At the HSE06+D3 level, Mo2 S4 Se2 W1 in #160 shows a calculated band gap of 1.10 eV.
According to hybrid DFT (HSE06), As1 P3 Pb4 in #147 has a calculated band gap of 0.86 eV.
According to DD-r²SCANH with spin-orbit coupling, Ge1 O4 Ti1 in #65 has a calculated band gap of 3.39 eV.
At the hybrid DFT (HSE06) level, Al6 O12 Te1 in #12 shows a calculated band gap of 4.10 eV.
At the an optimally tuned hybrid with spin-orbit coupling level, As1 B2 P1 in #122 shows a calculated band gap of 1.94 eV.
At the DD-RSH-CAM with spin-orbit coupling level, Ba2Sr2AsPH2 in P21 shows a calculated band gap of 2.13 eV.
At the DFT (r2SCAN) level, K7LiTe in P-6m2 shows a calculated band gap of 0.00 eV.
At the hybrid DFT (HSE06) level, Ba1 O8 Sc2 Si2 in #148 shows a calculated band gap of 4.57 eV.
According to DFT (r2SCAN), O24 Te7 W1 in #148 has a calculated band gap of 2.23 eV.
According to hybrid DFT (HSE06), Ba4Zr3TiO12 in P4/mmm has a calculated band gap of 3.33 eV.
According to hybrid DFT (HSE06), Hf1 O4 Zr1 in #115 has a calculated band gap of 5.96 eV.
According to r²SCAN+U, Fe2 Ge1 O5 in #44 has a calculated band gap of 2.30 eV.
According to hybrid DFT (HSE06), Ge1 O6 Si2 in #145 has a calculated band gap of 6.57 eV.
At the hybrid DFT (HSE06) level, Br4 Cd1 Zn1 in #110 shows a calculated band gap of 4.00 eV.
At the DD-r²SCANH with spin-orbit coupling level, defect chalcopyrite ZnGa2Te4 in #82 shows a calculated band gap of 1.63 eV. As measured, ZnGa2Te4 (I-4) has a band gap of 1.35 eV (defect chalcopyrite, 298 K, structure assignment uncertain).
According to DD-r²SCANH with spin-orbit coupling, Ca3 F4 S8 Sb4 Sr1 in #1 has a calculated band gap of 1.90 eV.
At the hybrid DFT (HSE06) level, In1 Li1 Pd1 Zr1 in #216 shows a calculated band gap of 0.84 eV.
According to DFT (r2SCAN), Ti3N5 in I4/m has a calculated band gap of 0.00 eV.
According to DD-r²SCANH, Ca1 Li1 O4 P1 in #159 has a calculated band gap of 9.16 eV.
At the hybrid DFT (HSE06) level, Pb1 Se2 Sr1 in #166 shows a calculated band gap of 2.11 eV.
At the HSEsol level, Hg1 S1 in #205 shows a calculated band gap of 0.00 eV. Experimentally, Hg1 S1 (α (trigonal)) has a band gap of 2.0 eV.
At the hybrid DFT (HSE06) level, Sc2 Sn3 Te6 in #12 shows a calculated band gap of 0.74 eV.
According to hybrid DFT (HSE06), N5 O1 P1 Si3 in #1 has a calculated band gap of 6.02 eV.
According to r²SCAN+U, Cr1 Mn1 O6 V1 in #113 has a calculated band gap of 0.42 eV.